Computed values

Ho-doped, O-deficient tetragonal HfO2 (P42/nmc) with Ho on 6.25% of cation sites and compensating vacancies on 1.56% of O sites, σ = 0, single SQS configuration, Hf30Ho2O63
functional: r2SCAN+rVV10
⟨Z*⟩ of Ho: 3.98 e
⟨Z*⟩ of Hf: 5.25 e
⟨Z*⟩ of O: -2.63 e